Simulation summary

Calculations on the recoil ejection of CH3 from the surface of amorphous SiO2 with 2.1 OSiMe3 and 2.1 OH per nm² (single trajectory, recoil energy 4.962 eV, whole CH₃ group kicked along the outward surface normal, 1 C–Si bond to the surface, group's C atom 0.92 Å below the topmost atom, 1.45 nm² cell, 0 K) with r2SCAN molecular dynamics (remark: a learned potential made the glass) yield a maximum pull-back force F_max(CH₃) of 3.06 eV/Å, an upward displacement of the CH₃ at maximum restoring force of 0.670 angstrom, an outgoing polar angle θ_out of CH₃ at the point of escape of 51 °, an in-plane translational energy of CH₃ on leaving the surface of 0.28 eV, a KE_rot + KE_vib of CH₃ as it clears the surface of 0.01 eV and an instantaneous kinetic energy of the substrate atoms as the CH₃ breaks clear of 0.46 eV.